DFT results

orthorhombic Li2Ga (space group Cmcm, no. 63), neutral Ga-on-Li antisite defect (8-fold site), in the gallium-rich limit, using a cell of 36 atoms | DFT (PBEsol) | E_form: -0.30 eV
trigonal Co2NiAl3 (space group P-3m1, no. 164) | DFT (PBE) | cell parameter a: 4.060 Å | c lattice constant: 4.972 Å
trigonal InAl2P3 (space group P3m1, no. 156) | DFT (r2SCAN) | cell parameter a: 3.968 Å | c lattice constant: 9.738 Å
CuAu-ordered In0.5Ga0.5P, neutral In vacancy defect, periodic cell with 32 atoms | DFT (PBEsol) | average outward displacement of the defect's nearest neighbors: -0.286 Å | max. displacement of host atoms: 0.360 Å
orthorhombic Ti4CN3 (space group Cmmm, no. 65), neutral Ti vacancy defect (next to 2 C and 4 N), periodic cell with 32 atoms | DFT (PBE) | average outward displacement of the defect's nearest neighbors: 0.059 Å | max. displacement of host atoms: 0.089 Å
orthorhombic MoMn (space group Cmmm, no. 65), (010) surface plane, 12.7-Å-thick slab | DFT (PBEsol) | density of electronic states g(E) within roughly 0.2 eV on either side of the Fermi level: 1.127 states/eV per atom | spin polarization P close to the Fermi level: 29.79 % | largest atomic spin magnetic moment: 2.100 μ_B
trigonal In2CS (space group P3m1, no. 156), (11-20) surface plane, 3.8-Å-thick slab | DFT (PBE) | specific surface energy: 0.60 J/m^2
trigonal ordered In0.5Ga0.5S (space group P-3m1, no. 164), neutral S-on-Ga antisite defect, +0.75% biaxial (0001) strain, 32-atom supercell, elemental reference states | PBE+D3(BJ) (remark: doubtful) | E_form: 2.47 eV
ReSTe (space group F-43m), (001) surface, 15.3 Å film | HSE03 | calculated energy band gap: 0.00 eV
AgAl6 (space group R-3), Cd substituting for Ag, 1 in 4 | DFT (PBEsol) | density of electronic states g(E) within roughly 0.4 eV on either side of the Fermi level: 0.386 states/eV per atom
tetragonal SrPbZrRuO6 (space group I-4, no. 82) | DFT (PBEsol) | V/N: 12.9 Å³ per atom
trigonal ordered MoS1.5Se0.5 (space group P3m1, no. 156), neutral S-on-Mo antisite defect (next to 6 S), 24-atom host supercell, chemical potentials taken from the elemental phases | PBE+D3(BJ) | E_form: 6.20 eV
ilmenite nickel titanium oxide (space group R-3, no. 148), (0001) surface plane, 18.1-Å-thick slab | HSE03 (remark: not the ground state) | largest atomic spin magnetic moment: 1.689 μ_B
orthorhombic Ni2PClBr2 (space group Pmm2, no. 25), isolated sheet, 1 ML | DFT (LDA) (remark: doubtful) | work function Φ: 5.72 eV
rhombohedral SrCu2Ga (space group R-3m, no. 166) | PBE+D4 (remark: doubtful: it includes the strain energy of another functional's geometry) | formation energy: -0.14 eV per atom
orthorhombic ordered W0.5Mo0.5N (space group Pmm2, no. 25), (100) surface plane, 10.0-Å-thick slab | DFT (PBEsol) | density of electronic states g(E) within roughly 0.2 eV on either side of the Fermi level: 0.485 states/eV per atom